Calculated properties

[evGW0@r2SCAN] tetragonal Cu₂TlBSe₄ [I4̄]: calculated lowest direct bandgap = 0.488 eV
[hybrid DFT (HSE06)] triclinic BaBSe₃ [P1], in the BaBS₃ lattice: calculated lowest direct bandgap = 1.808 eV
[DFT-LDA] monoclinic NaAgO₂ [C2/c]: calculated lowest direct bandgap = 1.403 eV
[HSE12] rhombohedral Ge₄C [R3m], +1% equibiaxial strain in (0001) (remark: doubtful): calculated lowest direct bandgap = 0.234 eV